Compound  System  Theory  Remark  Vertical electric polarisation P_2D (upwards taken as positive) [pC/m]  Electrostatic potential difference (top vacuum minus bottom vacuum) [V]
single CuInP₂S₆-type layer of CuInP₂S₆  at -1% biaxial strain, relaxed from a polar start, dipole pointing up  HSE06 on r²SCAN+rVV10 geometries  not checked against measurements  4.350  0.491